1. polar orthorhombic (Pca21) HfO2 with N on 3.12% of the anion sites and compensating vacancies on 1.56% of the O sites, stress-free, Hf32O61N2 cell, uniform polarization reversal through the tetragonal structure: r²SCAN (remark: not checked against measurements) polarization switching barrier 71.8 meV per formula unit, energy difference between the reversed and initial states at fixed dopant positions 13.9 meV per formula unit, ferroelectric polarization Ps along c, half of the total reversal 2P_s 48.4 μC/cm2
2. polar orthorhombic (Pca21) Hf0.5Zr0.5O2 with Al on 6.25% of the cation sites, Y on 6.25% of the cation sites and compensating vacancies on 3.12% of the O sites, stress-free, one quasi-random Hf14Zr14Al2Y2O62 cell, lowest unconstrained path found for polarization reversal in 32 formula units: LDA (remark: not checked against measurements) polarization switching barrier 45.5 meV per formula unit
3. polar orthorhombic ZrO2 (space group 29) with cation-site Y at 6.25% and compensating O vacancies on 1.56% of the O sublattice, (111) thin film, -3% epitaxial strain, one Zr30Y2O63 SQS supercell, lowest unconstrained path found for ferroelectric switching of 32 f.u.: r²SCAN+rVV10 (remark: not checked against measurements; the path passes a structure below both polar states) polarization switching barrier 15.4 meV per formula unit
4. polar orthorhombic (Pca21) HfO2 with Ba on 3.12% of the cation sites and compensating vacancies on 1.56% of the O sites, (111) film at 0% biaxial strain, one quasi-random Hf31BaO63 cell, uniform polarization reversal with the polar and spacer layers swapping roles: r²SCAN+rVV10 (remark: not checked against measurements; another path to the same state is lower) polarization switching barrier 92.5 meV per formula unit
5. polar o-ZrO2 co-doped on the cation sublattice with Y (6.25%) and Ta (6.25%), zero stress, one Zr28Y2Ta2O64 SQS supercell, coherent switching, oxygen moving across the cation planes, Pbcm pathway: LDA (remark: not checked against measurements) polarization switching barrier 128.8 meV per formula unit, energy difference between the reversed and initial states at fixed dopant positions -0.3 meV per formula unit, ferroelectric polarization Ps along c, half of the total reversal 2P_s 66.4 μC/cm2
6. polar orthorhombic (space group No. 29) ZrO2 co-substituted with La (6.25% of cation sites) and Ce (3.12% of cation sites) plus compensating O-site vacancies (1.56% of O sites), at zero stress, one Zr29La2CeO63 SQS realization, spatially uniform switching, roles of polar and spacer layers exchanged: HSE06 on r²SCAN+rVV10 geometries (remark: not checked against measurements) polarization switching barrier 30.8 meV per formula unit
7. wurtzite-structure AlN containing 8.33 at.% zinc and 8.33 at.% silicon relative to total cations, (0001) thin film, +3% epitaxial strain, one Al40Zn4Si4N48 SQS supercell, lowest unconstrained path found for ferroelectric switching of 48 f.u.: r²SCAN+rVV10 (remark: not checked against measurements) polarization switching barrier 78.2 meV per formula unit
8. polar o-ZrO2 co-doped on the cation sublattice with La (3.12%) and Ta (3.12%), zero stress, one Zr30LaTaO64 SQS supercell, coherent switching, oxygen moving across the cation planes, Pbcm pathway: GGA-PBEsol (remark: not checked against measurements) polarization switching barrier 130.7 meV per formula unit, energy difference between the reversed and initial states at fixed dopant positions 0.0 meV per formula unit, ferroelectric polarization Ps along c, half of the total reversal 2P_s 66.8 μC/cm2